{"compound": "tetragonal RhSc4", "space_group": "I4/m, no. 87", "method": "DFT-r2SCAN", "remark": "With all its spins parallel, the crystal lies 15 meV per spin above this order in r2SCAN, which is far more than in the model. So its spins don't follow the model, and none of these values can be relied on", "mean spins with what they induce (Sc) [μB]": 0.28}
{"compound": "rhombohedral FeBiF6", "space_group": "R-3, no. 148", "method": "r2SCAN+U", "mean spins with what they induce (Fe) [μB]": 5}
{"compound": "monoclinic MoFeO4", "space_group": "P2/c, no. 13", "method": "r2SCAN+U", "mean spins with what they induce (Fe) [μB]": 4}
{"compound": "orthorhombic Ga3NiTi4", "space_group": "Pmm2, no. 25", "method": "DFT-r2SCAN", "mean spins with what they induce (Ni) [μB]": 0.34}
{"compound": "triclinic FeSiF6", "space_group": "P-1, no. 2", "method": "r2SCAN+U", "mean spins with what they induce (Fe) [μB]": 4}
{"compound": "rhombohedral AlV3Zr2", "space_group": "R-3m, no. 166", "method": "DFT-r2SCAN", "remark": "With all its spins parallel, the crystal lies 17 meV per spin above this order in r2SCAN, which is far less than in the model. So its spins don't follow the model, and none of these values can be relied on", "mean spins with what they induce (V) [μB]": 1.53}
{"compound": "monoclinic MnSrO4", "space_group": "P2_1/c, no. 14", "method": "r2SCAN+U", "mean spins with what they induce (Mn) [μB]": 1}
{"compound": "hexagonal AlMnY3S7", "space_group": "P6_3, no. 173", "method": "DFT-r2SCAN", "mean spins with what they induce (Mn) [μB]": 4.91}
{"compound": "Rb3Li2HgF8", "space_group": "P-3m1", "method": "DFT-r2SCAN", "mean spins with what they induce (Hg) [μB]": 0.68}
{"compound": "rhombohedral BiSr3O6", "space_group": "R-3, no. 148", "method": "DFT-r2SCAN", "mean spins with what they induce (O) [μB]": 0.17}
{"compound": "TlPdTc2O8", "space_group": "P-1", "method": "DFT-r2SCAN", "mean spins with what they induce (Pd) [μB]": 0.63}
{"compound": "K3Ag2NiF9", "space_group": "P-3m1", "method": "DFT-r2SCAN", "mean spins with what they induce (Ag) [μB]": 0.78, "mean spins with what they induce (Ni) [μB]": 1.57}